Calculated properties

Calculations on orthorhombic Co2Fe3MnNi2 [Amm2, orthorhombic] (at p = 10 GPa) with MEAM (force field) yield a volume of 11.0 Å³ per atom.